HSE06 on r2SCAN+rVV10 geometries run on Hf0.5Zr0.5O2:Mg (Pca2₁, 6.25% cation-site substitution, 3.12% of O sites vacant for charge balance), clamped to the polar phase's (111) plane at 0% biaxial strain, in its own lowest orientation, one quasi-random Hf15Zr15Mg2O62 cell (remark: not checked against measurements) finished: highest filled level relative to the polar Pca21 film's (aligned at the anions) = 0.00 eV, lowest empty level relative to the polar Pca21 film's (aligned at the anions) = 0.00 eV
HSE06 on r2SCAN+rVV10 geometries run on Ga-doped antipolar orthorhombic Pbca ZrO2 with 6.25% Ga on the cation sites and 1.56% charge-compensating O vacancies on the O sites, clamped to the polar phase's (001) plane at 0% biaxial strain, in its own lowest orientation, one quasi-random Zr30Ga2O63 cell (remark: not checked against measurements) finished: highest filled level relative to the polar Pca21 film's (aligned at the anions) = -0.02 eV, lowest empty level relative to the polar Pca21 film's (aligned at the anions) = 0.02 eV